Calculations on a single gas-phase pair of neutral Cl and Kr atoms (pair potential normalized to the Coulomb repulsion of the bare nuclei, lowest electronic state obtained) with scalar-relativistic r2SCAN (remark: not checked against measurements) yield a Coulomb screening factor for atoms 1.8 Å apart of 0.00126, a Coulomb screening factor for atoms 2 Å apart of 0.000640, a Coulomb screening factor for atoms 2.2 Å apart of 0.000292, a Coulomb screening factor for atoms 2.4 Å apart of 0.000110, a Coulomb screening factor for atoms 2.6 Å apart of 2.29e-05 and a Coulomb screening factor for atoms 2.8 Å apart of -1.36e-05. Calculations on the gas-phase reaction P(OtBu)3 → P(OH)(OtBu)2 + Me2C=CH2 with transition-state theory on PBE0-D3(BJ) (remark: not checked against measurements) yield a log10 k$_{uni}$ (s⁻¹) in the high-pressure limit at 200 °C of -8.4, a log10 k$_{uni}$ (s⁻¹) in the high-pressure limit at 300 °C of -4.5 and a log10 k$_{uni}$ (s⁻¹) in the high-pressure limit at 400 °C of -1.7. Calculations on one extra H2O molecule (intact or dissociated into two OH groups) in amorphous In-Ga-Zn-O (In:Ga:Zn = 3:1:1) (at a site beside a void where it rests at charge 0 as a whole molecule, with O bonded to In at 2.33 Å, In at 2.59 Å, Fermi level at the conduction band minimum, against water vapour) with HISS (remark: a learned potential made the glass; not checked against measurements, and a related check on crystals missed; without dispersion; one site in one model) yield a formation energy of the defect in the 0 charge state of -0.68 eV. With r2SCAN+rVV10, we obtain for pseudomorphic V on bare θ-TaN(0001), ending in Ta (1 monolayer) (remark: the slab's magnetism may be an artefact) a work function of 3.68 eV, a minimum interatomic distance between the first monolayer and substrate Ta of 2.76 Å, a Bader charge q per atom, first atomic layer of 0.11 e, a magnitude of the topmost atomic layer's Hirshfeld magnetic moment per atom (spin only) of 2.61 Bohr magnetons and an E$_d$ − E$_F$ of the surface layer of 1.02 eV. With r2SCAN, we obtain for Nb substituting for Rh at the (111) coherent twin boundary in cubic rhodium (Fm$\bar{3}$m) (remark: not checked against measurements) an E$_{seg}$ at the site nearest the fault plane, negative for binding of -0.055 eV and a ΔE$_{seg}$ (most favorable site near the fault, negative = segregation favored) of -0.130 eV. Calculations on the model's 2 O atoms bonded to three Mo in the amorphous SiO2 in a stack of amorphous SiO$_2$ capacitor with Mo(110) electrodes and 1.8 excess O atoms per nm² with PBEsol on r2SCAN geometries (remark: atoms' shifts narrowly missed their lab check; one small model of the interface; the stack has a lower, rebuilt form; the shift's zero is unsure by a few tenths of an eV) yield a mean O 1s initial-state CLS with respect to the average line position 3–5.5 Å from the metal in a-SiO$_2$ of 0.42 eV, a lower end of the range of initial-state O 1s XPS shifts relative to the mean line 3 to 5.5 Å away from the metal in amorphous SiO$_2$ of 0.42 eV and a max. initial-state O 1s BE shift vs. the mean BE in a-SiO$_2$, 3–5.5 Å from the metal of 0.42 eV. Calculations on a single gas-phase pair of neutral S and Nb atoms (pair potential normalized to the Coulomb repulsion of the bare nuclei, lowest electronic state obtained) with scalar-relativistic r2SCAN (remark: not checked against measurements) yield a Coulomb screening factor for atoms 0.5 Å apart of 0.0649, a Coulomb screening factor for atoms 0.6 Å apart of 0.0446, a Coulomb screening factor for atoms 0.7 Å apart of 0.0322, a Coulomb screening factor for atoms 0.8 Å apart of 0.0236, a Coulomb screening factor for atoms 0.9 Å apart of 0.0170 and a Coulomb screening factor for atoms 1 Å apart of 0.0120. Calculations on (Ca, W)-codoped t-Hf$_{0.5}$Zr$_{0.5}$O$_2$ (P42/nmc) with dopants on 6.25% and 6.25% of cation sites, respectively (stress-free, Hf$_{14}$Zr$_{14}$Ca$_2$W$_2$O$_{64}$ SQS supercell, one configuration) with PBEsol (remark: the same calculation in r2SCAN+rVV10 missed its lab check; the tetragonal cell is distorted, and is tetragonal only on average) yield a total energy relative to the ferroelectric orthorhombic phase (Pca21) of 10.1 meV per formula unit. With r2SCAN, we obtain for C on N's site next to C on Si's site in beta-Si3N4 (P63/m) (charge +1, C1 symmetry, local vibrational mode: the highest of 4, in a phonon gap) (remark: its lab check passed, but had no case like this; the structure may be metastable in r2SCAN) a harmonic isotopic shift Δν of the doubly labelled ¹³C₂ defect relative to the ¹²C₂ defect of -4.9 1/cm and a Δω$_{harm}$ (¹⁴N → ¹⁵N at a nearby N site) of -7.3 1/cm. Calculations on gaseous Ta(NtBu)F3 (name: (tert-butylimido)trifluorotantalum) with ωB97M-V//ωB97X-D3(BJ) yield a proportion of Ta 5d character in the extra electron's orbital in the optimised anion structure of 56 %, a proportion of Ta 6s character in the extra electron's orbital in the optimised anion structure of 28 %, a proportion of F 2p character in the extra electron's orbital in the optimised anion structure of 7 %, a share of the attached electron's orbital in the relaxed anion not accounted for by the isolated atoms' occupied shells of 4 % and a r$_{rms}$ (added-electron orbital, anion at its optimized geometry) of 1.7 Å. With ωB97M-V without VV10//ωB97X-D3(BJ), we obtain for gaseous ZrMe3 (name: trimethylzirconium) (remark: not checked against measurements) a mean static electronic polarizability ⟨α⟩ of 14.9 Å3. With PBE0-D3(BJ)//ωB97X-D3(BJ), we obtain for the gas-phase dissociative ionization e⁻ + SiH2(NHMe2) → SiH(NHMe2)⁺ + H + 2 e⁻ (remark: not checked against measurements) a thermochemical threshold at 0 K of 9.35 eV. Calculations on the gas-phase ion-pair formation e⁻ + ZnCpMe → ZnMe⁺ + Cp⁻ + e⁻ with ωB97M-V//ωB97X-D3(BJ) (remark: not checked against measurements) yield a thermochemical threshold at 0 K of 8.56 eV. With rev-vdW-DF2, we obtain for the reaction Co(CH2CHCH2)(CO)3(g) + 2/3 Si3H8(g) → CoSi2(s) + CH3CHCH2(g) + 3 CO(g) + 13/6 H2(g) (remark: this method missed its lab check, putting depositions too far uphill) an electronic energy of reaction of 0.14 eV, a free energy change of the reaction at 200 °C, 1 bar of each gas of -2.72 eV, a free energy change of the reaction at 300 °C, 1 bar of each gas of -3.27 eV and a free energy change of the reaction at 400 °C, 1 bar of each gas of -3.81 eV. Calculations on the 8-formula-unit anatase TiO$_2$ cell containing 4 F_O and 1 titanium vacancy (V_Ti) (stress-free P2 structure, lowest-energy arrangement identified, parent anatase axes, a ≤ b) with PBEsol (remark: the same calculation in PBEsol on the r2SCAN+rVV10 structure missed its lab check) yield an ε$_∞$,aa of 5.42, a high-frequency relative permittivity ε$_∞$ in the b direction of 5.42 and an ε$_∞$ along c of 5.13. Calculations on the reaction Si-N + NH3 → Si-NH2 + H-N of one molecule with one Si-N bond in amorphous Si$_{44}$N$_{62}$H$_{26}$ (a model of SiN:H at 20 at.% H concentration) (representative scissile bond of 1.75 Å, attacked Si center 4-fold coordinated by N, departing N 3-fold by Si, angled 116° and 125° from that bond) with PBE0-D3(BJ) on r2SCAN+rVV10 geometries (remark: the same calculation in r2SCAN+rVV10 missed its lab check on reaction energies; the glass is a bond-switching model; the attacked bond doesn't fully break) yield a reaction energy relative to the gas-phase molecule and the pristine glass (negative = exothermic) of 1.85 eV. With r2SCAN with a full core hole, we obtain for an O atom (of a hydroxyl; neighbours Ga at 1.97 Å (which has 4 O), Zn at 2.00 Å (4 O), Zn at 2.08 Å (4 O); H at 1.013 Å; 1.01 Å from the defect) at interstitial H (charge +1; as a hydroxyl; nearest metals Ga at 2.5 Å, Zn at 2.6 Å, Zn at 2.6 Å, Zn at 2.7 Å and Zn at 2.7 Å) in In-Ga-Zn oxide (amorphous, 1:3:2 metal atomic ratio) (1 eV smearing, energy calibration from the experimental ZnO peak position) (remark: not checked against measurements; a learned potential made the glass) an O K-edge XANES peak height (absolute cross section, peak 1 of 2) of 1.07 Mb and an O K-edge absorption cross section at the 2nd of 2 peaks of 1.33 Mb. Calculations on Zn-substituted InAs (F-43m, In-site dopant fraction 6.25%, dopant concentration 1.1×10²¹ cm⁻³) (periodic doping, neutral charge state, lattice vectors held at pristine r2SCAN+rVV10 values, SOC off) with HSE06 on r2SCAN geometries (remark: this method missed its lab check) yield a calculated ΔE$_g$ (undoped host, same hole density, jellium background) of -0.011 eV, an increase in the absorption threshold energy on adding the same number of holes to the undoped host in jellium of 0.585 eV, a hole optical effective mass (undoped host, same hole concentration, jellium background) of 0.478 m₀ and an unscreened plasmon energy of the undoped host at matched hole density in a homogeneous neutralizing background of 1.79 eV. With r2SCAN + transition-state theory with r2SCAN vibrations, we obtain for TiSi2 (Cmcm) (stoichiometric crystal) (remark: this method missed its lab check on diffusion in compounds; leaves out a mechanism that could be faster; a lower path may exist) a diffusion activation energy Q of Si along [100] for net transport, not tracer diffusion, at 300 °C of 1.85 eV, a log10 D_Si (cm²/s) at 100 °C, ∥ a, net transport, not tracer of -26.3, a log10 D_Si (cm²/s) at 300 °C, ∥ a, net transport, not tracer of -17.6, a log10 D_Si (cm²/s) at 400 °C, ∥ a, net transport, not tracer of -15.2, a pre-exponential term D$_0$ of Si diffusion along [100] (net transport, not tracer) of 0.05 cm²/s and an activation volume ΔV* of the net-transport diffusion coefficient of Si along a (not the tracer coefficient) of 0.64 atomic volumes. Calculations on the reaction Ru(tmm)(CO)3 → Ru(tmm)(CO)2* + CO (Ru(tmm)(CO)3 = tricarbonyl(trimethylenemethane)ruthenium) at a full inhibitor layer of (dimethylamino)trimethylsilane (bound by SiMe3(NMe2) + H* → SiC3H9* + C2H7N; 2.5 per nm²) on NH$_2$/OH/NH-terminated amorphous Si$_2$N$_2$O (1.7, 3.4 and 3.4 groups/nm², respectively) (in-plane cell area 1.18 nm², pressure of the gas 10 Pa) with transition-state theory on optB88-vdW//r2SCAN+rVV10 (remark: not checked against measurements; a spectator ligand has slipped on or left its metal; its edge-sharing tetrahedra may be unusually reactive; one patch of a glass that a learned potential made; the slab has a lower form; with estimated vibrations) yield a k$_B$ T² d ln k$_{des}$/dT for the gaseous product at 250 °C of 0.14 eV and a log10 of the desorption rate constant of the gaseous product in s⁻¹ at 250 °C of 12.0. Calculations on the elementary step Al(CH$_3$)* → Al* + CH$_3$* on the (111) surface of copper with harmonic transition-state theory on optB88-vdW//rev-vdW-DF2 (remark: the same calculation in rev-vdW-DF2 missed its lab check on barriers) yield a log10 k$_{fwd}$ (s⁻¹) at 200 °C of -3.1, a log10 k$_{fwd}$ (s⁻¹) at 300 °C of -0.4, a log10 k$_{fwd}$ (s⁻¹) at 400 °C of 1.5 and a log10 of the reverse rate coefficient in s⁻¹ per surface site at 300 °C, for unit coverages of the reacting species of 11.1. With PBEsol, we obtain for Au2 cluster adsorbed on clean TaC(100) (before reaction with the surface) (remark: the same calculation in r2SCAN+rVV10 missed its lab check) an energy of the heaped or upright form less the flat-lying form of 0.43 eV. With PBEsol, we obtain for the band of the symmetric N-C stretch of CH3 bonded to N (mixed with the rock of CH3 bonded to N; one mode per cell) at the reacting site before the step O-H* + O-SiMe2(NMe2)* → (O)2SiMe2* + HNMe2 (earlier: SiMe2(NMe2)2 binds at O-H and loses NMe2 as HNMe2) on a-SiO$_2$ terminated by OH at an areal density of 4.1 nm⁻² (1.5 nm² supercell) (remark: one small patch, and a learned potential made the glass) an average bond length for the stretching mode of 1.467 Å. With rev-vdW-DF2, we obtain for Cu_6/hydroxylated α-Al$_2$O$_3$(0001) with 15.3 μ-OH per nm² (lowest-energy structure found, unreacted with the surface) (remark: the same calculation in r2SCAN+rVV10 missed its lab check) a per-atom dissociation energy of the supported cluster into isolated adatoms of 1.39 eV, an E_(N−1) + E$_1$ − E$_N$ (adsorbed clusters and isolated adatom) of 2.32 eV, an energy per metal atom referenced to the bulk phase of the metal of 1.36 eV, a per-atom atomization energy of the supported cluster, to free atoms and the bare surface of 2.23 eV, a ΔE of fission into supported clusters of size 4 and 2 of 1.80 eV and a ΔE of fission into supported clusters of size 3 and 3 of 2.80 eV. With scalar-relativistic r2SCAN, we obtain for a single gas-phase pair of neutral Be and Cr atoms (projectile: Cr, target: Be at rest, energy: lab frame, scattering: classical, potential: repulsive part, state: lowest found) (remark: not checked against measurements) a nuclear stopping power per unit atomic number density at 677 eV of 289 eV Å², a nuclear stopping power per unit atomic number density at 2031 eV of 457 eV Å², a nuclear stopping power per unit atomic number density at 6770 eV of 621 eV Å² and a nuclear stopping power per unit atomic number density at 20309 eV of 719 eV Å². Calculations on polar orthorhombic (Pca21) HfO2 with Mg on 9.38% of the cation sites and compensating vacancies on 4.69% of the O sites (stress-free, one quasi-random Hf29Mg3O61 cell, single domain, axis 1 the long one and 3 along the polarization as counted from fluorite) with r2SCAN+rVV10 (remark: not checked against measurements) yield a C$_{11}$ of 342 GPa, a C$_{22}$ of 381 GPa, a C$_{33}$ of 381 GPa, a C$_{23}$ of 125 GPa, a C$_{13}$ of 108 GPa and a C$_{12}$ of 138 GPa. With r2SCAN, we obtain for one hydrogen atom introduced into the amorphous Ti$_{42}$Si$_8$N$_{50}$ structure (in one simulation cell, at the energetically most favorable site, 2.06, 2.08, 2.16 and 2.27 Å from neighboring Ti atoms) (remark: a learned potential made the glass) a q$_{Bader}$(H) of -0.60 e, an estimated hydrogen partial volume v_H of 0.1 Å3 and a largest shift in a host atom's position (one titanium atom) of 0.13 Å. Calculations on the reaction CN* → C* + N* on Al/Ni-terminated NiAl(110) precovered with 10.7 O per nm² (0.94 nm² cell) with rev-vdW-DF2 (remark: this method missed its lab check on clean surfaces' barriers; the surface itself rearranges) yield a barrier height from the adsorbed reactant to the transition state of 2.03 eV, a reverse reaction barrier with respect to separately adsorbed products of 2.04 eV and an E$_{TS}$(covered) − E$_{TS}$(clean), both relative to the gas phase of 0.40 eV. With TASK, we obtain for a near-interface hydrogen interstitial in Al$_2$O$_3$/4H-SiC(0001) (5.2 Å into the 4H-SiC from interface 1, the Si face, (0001), of 4H-SiC against Al2O3, bonded to 1 C + 1 Si at charge +1, bonded to 4 Si at charge -1) (remark: one site in one model; a metastable level in HSE06; the same calculation in HSE06 missed its lab check) an ε(+1/0) − E$_{VBM}$, 4H-SiC of 2.20 eV and an ε(0/-1) − E$_{VBM}$, 4H-SiC of 0.70 eV. Calculations on a lutetium self-interstitial ($\mathrm{Lu_{i}}$) in orthorhombic lutetium monosilicide (Cmcm) (most stable open-site configuration found, dumbbells excluded) with PBEsol + dilute-defect thermodynamics with r2SCAN vibrations (remark: not checked against measurements) yield a lg c$_d$ at thermal equilibrium, 400 °C, stoichiometric material, c$_d$ per lattice site of -46.1, a log10 of the equilibrium defect concentration per lattice site at 400 °C with 0.2 at.% excess Lu of -32.3 and a log10 of the equilibrium defect concentration per lattice site at 400 °C with 0.2 at.% excess Si of -53.4. With rev-vdW-DF2//r2SCAN+rVV10, we obtain for the reaction Sn(SCH3)3* + F* → Sn vacancy + SnF(SCH3)3(g) at a top Sn atom (originally bonded to 6 F) on SnF$_4$(001) (surface unit cell of 1.65 nm²) (remark: not checked against measurements; a state may be metastable) a desorption energy of the etching product of 3.03 eV. With HSE06, we obtain for interstitial O in a-InGaZnO$_4$ at a reduced density of 4.75 g/cm³ (site giving a peroxo group in the 0 state, bound through one O to two In at 2.17 and 2.25 Å and through the other to Zn at 2.09 Å and In at 2.16 Å) (remark: a learned potential made the glass; not checked against measurements, and a related check on crystals missed; the RPA puts such levels lower in energy; one site in one model; includes a lasting rearrangement of the glass) an E$_c$ − ε(0/2−) of 0.99 eV.